First-principles data

compound; symmetry; case; theory; average distance between the defect C atom and 2 neighboring O atoms [Å]; average distance between the defect Si atom and 2 neighboring O atoms [Å]; total magnetic moment (spin contribution) [μB]
monoclinic hafnia; No. 14; Si–C defect pair (Si_Hf–C_O), charge +4, at a 3-fold site of O, C1 symmetry; r²SCAN; 1.279; 1.726; 0